Computed values

| compound | space group | method | result |
|---|---|---|---|
| C₈H₂₂I₄N₂Pb | P2₁/c | r2SCAN+rVV10 | slope of Eg versus pressure -46.1 meV/GPa; computed dE_g/d ln V 0.55 eV; computed volume deformation potential of the minimum direct band gap 0.55 eV; bulk modulus 12.0 GPa |
| Cu₂TiSn | P6₃/mmc | r²SCAN | R(450 nm) 53 %; R(550 nm) 52 %; R(633 nm) 55 %; R(650 nm) 55 % |